TaCrFe4 (P-3m1); r²SCAN; states at Fermi level with spin-orbit coupling 0.82 per eV per atom; cohesive energy with spin-orbit coupling 4.82 eV/atom